[r²SCAN+rVV10] F-43m BN(110)/Im-3m Fe(110) (remark: this method missed its lab check): out-of-plane ε_∞ of the film = 4.48
[r²SCAN+rVV10 with dielectric-dependent hybrid r²SCAN band edges] I-42d CdSnAs2(101) covered by I-42d CdSnP2(101), lattice match 3 (remark: not checked against measurements): valence band offset of the film with respect to the substrate = -0.44 eV, conduction band offset of the film with respect to the substrate = 0.66 eV
[r²SCAN with HSE06 band edges] Ir3Sc on top of HfO2 (remark: a learned potential made the glass; doubtful): hole barrier height = 3.726 eV
[HSE06+SOC] In0.875Ga0.125As0.875Sb0.125/In0.125Al0.875As0.125Sb0.875 heterostructure, pseudomorphic on AlP0.125Sb0.875(110): conduction band offset of the second layer with respect to the first layer = 1.276 eV, valence band offset of the first layer with respect to the second layer = -0.136 eV, calculated energy gap of the first layer = 0.180 eV, calculated energy gap of the second layer = 1.320 eV
[r²SCAN+rVV10] R-3m PtCoO2(01-12) on P21/c Ag2SiS3(001): shortest film–substrate distance = 2.35 Å, interface dipole = 0.09 eV
[HSE06+SOC] GaN/Al0.5625Ga0.4375N on GaN(10−10) (remark: this method failed a lab check: barrier for holes): valence band offset of the first layer with respect to the second layer = 0.341 eV
[r²SCAN+rVV10] I-42m Cu2CdGeSe4(001) on P4/nmm SnO(001): work of separation per unit area = 0.32 J/m2, shortest film–substrate distance = 2.61 Å, interface dipole = 0.78 eV
[r²SCAN+rVV10] Ir(111)/HfSiO4(100) interface (remark: this method failed a lab check: a work of adhesion's change between two substrates): interface separation energy = 1.08 J/m2, adhesion work (no more than twice the surface energy of the metal) = 1.08 J/m2, wetting angle = 129 deg
[r2SCAN] Ti5Ge3 deposited on InP(001): interfacial energy γ = 0.10 J/m2
[r²SCAN+rVV10] bilayer TaMnTe3 (remark: this method failed a lab check: work of separation): separation energy per unit area = 0.326 J/m2
[r²SCAN+rVV10] Fd-3m MgSc2S4(100) on I-43d Sc4C3(100): shortest film–substrate distance = 2.14 Å
[a dielectric-dependent hybrid+SOC] PbTiO3/Bi0.5La0.5ScO3 heterostructure, pseudomorphic on PbTiO3(001): valence band offset of the first layer with respect to the second layer = 0.119 eV, calculated energy gap of the first layer = 2.467 eV, calculated energy gap of the second layer = 3.769 eV